formula & system & method & remark & result \\
\hline
the reaction Ir(MeCp)(cod)* → Ir(cyclo[CCH2CH2CHCHCH2CH2CH])(MeCp)* + H* on Ir(111) precovered with 3.7 N per nm² & 1.61 nm² cell, cod: 1,5-cyclooctadiene & harmonic transition-state theory on rev-vdW-DF2 & this method missed its lab check on clean surfaces' barriers & log10 of the forward rate constant in s⁻¹ at 200 °C 7.9; log10 of the forward rate constant in s⁻¹ at 300 °C 8.8; log10 of the forward rate constant in s⁻¹ at 400 °C 9.5 \\
adsorbed SiH$_2$Cl$_2$ → adsorbed SiH$_2$Cl + adsorbed Cl on Ni/Si-terminated NiSi(111) bearing 0.6 iPr-dad ligands per nm² & 1.54 nm² cell, iPr-dad: 1,4-diisopropyl-1,4-diazabutadiene & harmonic transition-state theory on optB88-vdW//rev-vdW-DF2 & the same calculation in rev-vdW-DF2 missed its lab check on clean surfaces' barriers; the path may rise further; only an estimate, as no saddle converged & log10 of the forward rate constant in s⁻¹ at 200 °C 9.1; log10 of the forward rate constant in s⁻¹ at 300 °C 9.6; log10 of the forward rate constant in s⁻¹ at 400 °C 9.9; log10 of the backward rate constant in site⁻¹ s⁻¹ at 300 °C and unit coverages -2.4; log10 of the reactive sticking coefficient at 300 °C, neglecting site blocking by the layer -1.4 \\
the reaction SiH3Cl* → SiH3* + Cl* on Si-terminated C54-TiSi2(111) precovered with 15.4 F per nm² & 1.36 nm² cell & harmonic transition-state theory on RPBE//rev-vdW-DF2 & the surface itself rearranges; the layer rearranges into a lower form than its reference; the layer has a lower arrangement that the search missed; the barrier may be too high, as the path starts above the reactants' lowest state; counts from the reactant's rearranged layer; the top may be too high, as its layer is in a higher form than the reactant's; may include a further rebuilding of the surface & log10 of the forward rate constant in s⁻¹ at 200 °C -20.4; log10 of the forward rate constant in s⁻¹ at 300 °C -15.0; log10 of the forward rate constant in s⁻¹ at 400 °C -11.1 \\
elementary step cyclo[CH(SiI$_3$)CHCHCHCH]* → cyclo[CH(SiI$_2$)CHCHCHCH]* + I* on the Co/Si-terminated CoSi$_2$(110) surface & - & harmonic transition-state theory on rev-vdW-DF2 & this method missed its lab check on barriers; DFT didn't follow the whole path & log10 of the forward rate constant in s⁻¹ at 200 °C 8.1; log10 of the forward rate constant in s⁻¹ at 300 °C 9.0; log10 of the forward rate constant in s⁻¹ at 400 °C 9.6; log10 of the backward rate constant in site⁻¹ s⁻¹ at 300 °C and unit coverages -3.8; log10 of the reaction probability per gas-surface collision at 300 °C 0.0 \\
Cl loss from MoOCl$_4$* to give MoOCl$_3$* and Cl* on the Si-terminated (112) facet of tetragonal-phase MoSi$_2$ already carrying 7.3 H adatoms per nm² & 1.24 nm² of surface per periodic cell & harmonic transition-state theory on rev-vdW-DF2 & this method missed its lab check on clean surfaces' barriers; the layer rearranges into a higher form than its reference, and a lower one may exist; the saddle has no imaginary mode on a rigid slab; the surface itself rearranges; may be too fast, as any rise to the separated fragments isn't counted & log10 of the forward rate constant in s⁻¹ at 200 °C 9.4; log10 of the forward rate constant in s⁻¹ at 300 °C 10.0; log10 of the forward rate constant in s⁻¹ at 400 °C 10.4 \\
the reaction Cu(dmap)* → Cu(CH3N(CH3)CH2C(CH3)O)* + H* on Al/Cu-terminated θ-CuAl2(101) & dmap: 1-dimethylamino-2-propoxide & harmonic transition-state theory on r2SCAN+rVV10//rev-vdW-DF2 & the same calculation in rev-vdW-DF2 missed its lab check on barriers; the barrier may be too low, as DFT didn't follow the whole path & log10 of the forward rate constant in s⁻¹ at 200 °C -3.8; log10 of the forward rate constant in s⁻¹ at 300 °C -0.7; log10 of the forward rate constant in s⁻¹ at 400 °C 1.5; log10 of the backward rate constant in site⁻¹ s⁻¹ at 300 °C and unit coverages 5.6 \\
CO* dissociation to C* and O* on Rh(211) at a precoverage of 9.4 CO nm⁻² & 1.07 nm² of surface per periodic cell & harmonic transition-state theory on r2SCAN+rVV10//rev-vdW-DF2 & the same calculation in rev-vdW-DF2 missed its lab check on clean surfaces' barriers; the barrier may be too high, as the path starts above the reactants' lowest state; the slab's lower magnetic state isn't used & log10 of the forward rate constant in s⁻¹ at 200 °C -14.1; log10 of the forward rate constant in s⁻¹ at 300 °C -9.4; log10 of the forward rate constant in s⁻¹ at 400 °C -6.2; log10 of the backward rate constant in site⁻¹ s⁻¹ at 300 °C and unit coverages -0.7; log10 of the reactive sticking coefficient at 300 °C, neglecting site blocking by the layer -10.5 \\
the reaction Mo(CH2CHCH2)(CO)2* → Mo(CO)2* + CH2CHCH2* on Mo(111) & - & harmonic transition-state theory on optB88-vdW//rev-vdW-DF2 & the same calculation in rev-vdW-DF2 missed its lab check on barriers; the barrier may be far too high, as the path may not begin at the reactant's lowest pose & log10 of the forward rate constant in s⁻¹ at 200 °C 6.9; log10 of the forward rate constant in s⁻¹ at 300 °C 8.2; log10 of the forward rate constant in s⁻¹ at 400 °C 9.1; log10 of the backward rate constant in site⁻¹ s⁻¹ at 300 °C and unit coverages 10.3 \\
ligand loss from adsorbed Ru(cyclo[CCHCHCHCHCH])(chd) to give Ru(chd)* and cyclo[CCHCHCHCHCH]* on Ru(0001) & chd: 1,3-cyclohexadiene & harmonic transition-state theory on RPBE//rev-vdW-DF2 & an adsorbate's ring lies on the surface, and has nearly left its metal & log10 of the forward rate constant in s⁻¹ at 200 °C 8.3; log10 of the forward rate constant in s⁻¹ at 300 °C 9.2; log10 of the forward rate constant in s⁻¹ at 400 °C 9.8 \\
reaction SiH3Cl* → SiH2Cl* + H* on Si-terminated IrSi(011) (axes b < a < c) precovered with 4.4 PF3 per nm² & 1.57 nm² of surface per periodic cell & harmonic transition-state theory on optB88-vdW//rev-vdW-DF2 & the same calculation in rev-vdW-DF2 missed its lab check on clean surfaces' barriers & log10 of the forward rate constant in s⁻¹ at 200 °C 7.9; log10 of the forward rate constant in s⁻¹ at 300 °C 8.4; log10 of the forward rate constant in s⁻¹ at 400 °C 8.7; log10 of the backward rate constant in site⁻¹ s⁻¹ at 300 °C and unit coverages 6.4 \\
surface reaction Al(CH$_3$)$_2$Cl(a) → Al(CH$_3$)Cl(a) + CH$_3$(a) on Al-terminated RuAl(100) with F preadsorbed at 13.0 atoms nm⁻² & 1.07 nm² of surface per periodic cell & harmonic transition-state theory on optB88-vdW//rev-vdW-DF2 & the same calculation in rev-vdW-DF2 missed its lab check on clean surfaces' barriers; the surface itself rearranges; the layer rearranges into a higher form than its reference, and a lower one may exist; an adsorbed state may be short-lived; the barrier may be too high, as the path starts above the reactants' lowest state; may be too fast, as any rise to the separated fragments isn't counted & log10 of the forward rate constant in s⁻¹ at 200 °C 2.7; log10 of the forward rate constant in s⁻¹ at 300 °C 4.3; log10 of the forward rate constant in s⁻¹ at 400 °C 5.4 \\
CH$_3$O* → CH$_3$* + O* on the Al-terminated NiAl(100) surface & - & harmonic transition-state theory on rev-vdW-DF2 & this method missed its lab check on barriers & log10 of the forward rate constant in s⁻¹ at 200 °C -1.7; log10 of the forward rate constant in s⁻¹ at 300 °C 1.1; log10 of the forward rate constant in s⁻¹ at 400 °C 3.0; log10 of the backward rate constant in site⁻¹ s⁻¹ at 300 °C and unit coverages -11.0 \\
reaction Si$_2$Cl$_6$* → 2 SiCl$_3$* on Si-terminated TaSi$_2$(10$\bar{1}$2) precovered with 6.5 Br per nm² & 1.53 nm² of surface per periodic cell & harmonic transition-state theory on optB88-vdW//rev-vdW-DF2 & the same calculation in rev-vdW-DF2 missed its lab check on clean surfaces' barriers; the surface itself rearranges; the layer rearranges into a higher form than its reference, and a lower one may exist; may be too fast, as any rise to the separated fragments isn't counted; further bonds break past the saddle & log10 of the forward rate constant in s⁻¹ at 200 °C -20.9; log10 of the forward rate constant in s⁻¹ at 300 °C -15.0; log10 of the forward rate constant in s⁻¹ at 400 °C -10.8; log10 of the reactive sticking coefficient at 300 °C, neglecting site blocking by the layer -26.9 \\
reaction Sc(Me-amd)Cp2* → Sc(cyclo[CCHCHCHCH])(Me-amd)(Cp)* + H* on Al/Sc-terminated Al3Sc(111) precovered with 3.4 C2H5 per nm² & 2.03 nm² cell, Me-amd: N,N'-dimethylacetamidinate & harmonic transition-state theory on rev-vdW-DF2 & this method missed its lab check on clean surfaces' barriers; may be too fast, as any rise to the separated fragments isn't counted & log10 of the forward rate constant in s⁻¹ at 200 °C 1.0; log10 of the forward rate constant in s⁻¹ at 300 °C 3.3; log10 of the forward rate constant in s⁻¹ at 400 °C 4.9; log10 of the reactive sticking coefficient at 300 °C, neglecting site blocking by the layer -9.3 \\
the reaction SiCl4* → SiCl3* + Cl* on Si-terminated Mo3Si(110) precovered with 5.9 Si per nm² & 1.35 nm² cell & harmonic transition-state theory on optB88-vdW//rev-vdW-DF2 & the same calculation in rev-vdW-DF2 missed its lab check on clean surfaces' barriers & log10 of the forward rate constant in s⁻¹ at 200 °C 0.5; log10 of the forward rate constant in s⁻¹ at 300 °C 2.5; log10 of the forward rate constant in s⁻¹ at 400 °C 4.0; log10 of the backward rate constant in site⁻¹ s⁻¹ at 300 °C and unit coverages 1.6; log10 of the reaction probability per gas-surface collision at 300 °C -8.9 \\
SiH$_3$SiH$_2$–H bond-breaking step Si$_2$H$_6$* → SiH$_3$SiH$_2$* + H* on Si-terminated t-WSi$_2$(112) with 4.8 CH$_3$ nm⁻² preadsorbed & 1.24 nm² of surface per periodic cell & harmonic transition-state theory on optB88-vdW//rev-vdW-DF2 & the same calculation in rev-vdW-DF2 missed its lab check on clean surfaces' barriers & log10 of the forward rate constant in s⁻¹ at 200 °C 2.7; log10 of the forward rate constant in s⁻¹ at 300 °C 4.1; log10 of the forward rate constant in s⁻¹ at 400 °C 5.1; log10 of the reactive sticking coefficient at 300 °C, neglecting site blocking by the layer -8.4 \\